r2SCAN meta-GGA gives Ta4FeP (space group P4/mcc) a nearest-neighbour Fe–Fe distance of 2.47 Å, a nearest-neighbour P–P distance of 2.47 Å and a nearest-neighbour bond length d(Ta–Fe) of 2.59 Å.

r2SCAN meta-GGA gives HfZrPtCu (space group Amm2) an unsigned quadrupole coupling constant (QCC) of Zr of 17.3 MHz, a Zr NQR frequency ν_NQR (highest line) of 4.97 MHz, an EFG Vzz (Cu) of 3.89 ×10²¹ V/m², a Cu quadrupolar asymmetry parameter ηQ of 0.47, an unsigned quadrupole coupling constant (QCC) of Cu of 20.7 MHz and a Cu NQR frequency ν_NQR (highest line) of 10.7 MHz.

r2SCAN meta-GGA predicts that Ta6CoAl2 (space group P-62m) has a 5d orbital population per Ta atom (occupied states) of 4.0, an occupied Ta 5d band center relative to the Fermi level of -2.19 eV, a 3d orbital population per Co atom (occupied states) of 7.8, an occupied Co 3d band center relative to the Fermi level of -2.60 eV, a 3p orbital population per Al atom (occupied states) of 2.4 and an occupied Al 3p band center relative to the Fermi level of -2.92 eV.

r2SCAN meta-GGA predicts that Pb4Ga4GeS12 (space group P-42_1c) has a pressure derivative of the band gap of -72.0 meV/GPa, a theoretical derivative of the band gap with respect to ln V of 2.03 eV, a theoretical rate of change of the minimum vertical gap with the natural logarithm of volume of 2.48 eV and a K of 28.3 GPa.